First-principles data

Task: estimate the r2SCAN+U result for Cu4BrCl5 (Pmmn).
Answer: V/N 21 A^3/atom

Task: estimate the DFT (r2SCAN) result for Ti5VC3 (C2/m).
Answer: ωp 3.04 eV, root-mean-square Fermi velocity 2.79 ×10⁵ m/s, bulk resistivity × electron mean free path 15.8 ×10⁻¹⁶ Ω m², minimum unscreened plasma frequency 2.76 eV, maximum plasma frequency 3.38 eV and product of bulk resistivity and mean free path (ρ0λ) along the optimal axis 12.3 ×10⁻¹⁶ Ω m²